Antimony incorporated on the rhodium sublattice (Sb_Rh) in orthorhombic rhodium silicide (#62) was studied in DFT (r2SCAN), where its net Bader charge of antimony equals 0.23 e, its Sb magnetic moment equals 0 μB, its V_rel equals 12.8 Å^3, its minimum Sb-Si distance equals 2.64 angstrom and its minimum Sb-Rh distance equals 2.82 angstrom.
Sb on Sc's site in Al3Sc (Pm-3m) was studied in DFT (r2SCAN), where its net Bader charge of antimony equals -1.18 e, its Sb magnetic moment equals 0 μB and its minimum Sb-Al distance equals 2.91 angstrom.
an added Sb atom in a-AlN (for q = -1, averaged over cells with only the lowest-energy site of each counted) was studied in DFT (r2SCAN) (remark: a learned potential made the glass), where its QB(Sb) equals -0.91 e and its total spin moment of the cell equals 0.0 μB.
an extra Sb atom in amorphous Ta75Si25 (relaxed from the largest voids, mean over sites) was studied in DFT (r2SCAN) (remark: a learned potential made the glass), where its electrons lost by Sb at its resting site (Bader analysis) equals -0.90 e, its VB(Sb), relaxed site equals 22.1 Å^3, its m_Sb at the local minimum equals 0 μB and its nearest-neighbour distance from Sb at its equilibrium position equals 2.66 angstrom.
Within DFT (r2SCAN), vacancy-assisted antimony migration in cubic niobium carbide (#225) (Nb-site substitutional–vacancy pair, vacancy also on the Nb site) is found to have a net Bader charge of the Sb atom in the transition state of 1.62 e, a magnetic moment of Sb at the transition state of 0 μB, a transition-state relaxation volume of 9.8 Å^3, a shortest Sb–C separation in the transition-state geometry of 2.09 angstrom and a shortest Sb–Nb separation in the transition-state geometry of 2.61 angstrom.
Sb on Al's site in NbAl3 (I4/mmm) (the lowest of the inequivalent sites) was studied in DFT (r2SCAN), where its net Bader charge of antimony equals -1.41 e, its Sb magnetic moment equals 0 μB, its V_rel equals 6.4 Å^3, its minimum Sb-Al distance equals 2.80 angstrom and its minimum Sb-Nb distance equals 2.87 angstrom.
Within DFT (r2SCAN), vacancy-assisted antimony migration in tetragonal titanium trialuminide (#139) (Al-site substitutional–vacancy pair, vacancy also on the Al site) is found to have a net Bader charge of the Sb atom in the transition state of -1.62 e, a magnetic moment of Sb at the transition state of 0 μB, a transition-state relaxation volume of 4.6 Å^3, a shortest Sb–Al separation in the transition-state geometry of 2.78 angstrom and a shortest Sb–Ti separation in the transition-state geometry of 2.82 angstrom.
Within DFT (r2SCAN), an antimony–oxygen defect pair (Sb_Ge–O_i) in diamond-cubic germanium (at the measured lattice, charge +1, atom: Sb with 4 Ge at 2.58 to 2.63 Å and 1 O at 2.89 Å, part of the defect) is found to have a QTAIM atomic charge of Sb in the ground state of 0.04 e.
Within DFT (r2SCAN), antimony diffusing interstitially in cubic nickel disilicide (#225) is found to have an antimony Bader net charge in the minimum-energy state of 0.31 e, a magnetic moment of the antimony atom in the minimum-energy configuration of 0 μB, a ΔV_rel (ground state) of 32.6 Å^3, a minimum Sb-Ni distance in the ground state of 2.49 angstrom and a minimum Sb-Si distance in the ground state of 2.80 angstrom.
One excess Sb atom in cubic zirconium nitride (#225) (on a N site, having kicked out the N atom) was studied in DFT (r2SCAN), where its net Bader charge of antimony equals -1.40 e, its Sb magnetic moment equals 0 μB, its V_rel equals 37.5 Å^3, its minimum Sb-Zr distance equals 2.57 angstrom and its minimum Sb-N distance equals 3.24 angstrom.
Within DFT (r2SCAN), vacancy-assisted antimony migration in cubic RuTi (#221) (Ru-site substitutional–vacancy pair, vacancy also on the Ru site) (remark: a structure wasn't relaxed in its final electronic state) is found to have a net Bader charge of the Sb atom in the transition state of -1.04 e, a magnetic moment of Sb at the transition state of 0 μB, a transition-state relaxation volume of 9.5 Å^3, a shortest Sb–Ti separation in the transition-state geometry of 2.74 angstrom and a shortest Sb–Ru separation in the transition-state geometry of 3.01 angstrom.